We ran B2GP-PLYP-D3(BJ)//ωB97X-D3(BJ) on the gas-phase ion-pair formation e⁻ + Ti(OMe)4(NHMe2) → Ti(OMe)4⁻ + HNMe2⁺ + e⁻ (remark: not checked against measurements) and found that its thermodynamic threshold (T = 0 K) is 8.66 eV.